DFT results

Compound; Symmetry; Case; Functional; Remark; Result
ZnCdC2N4; R-3m; 1 + 1 superlattice; BEEF-vdW; -; mean atomic volume 13 Å3/atom
RbAuC2; P42/mmc; -; DFT (r2SCAN); doubtful; orientationally averaged effective hole mass (harmonic average) 0.700 m_0